Computed values

A (10-10) film of Sc2GaN3 (about 8 Å thick ({211} on the underlying cubic axes), with Y for the outermost Sc) was studied in DFT-PBEsol, where its calculated minimum direct energy gap equals 0.941 eV.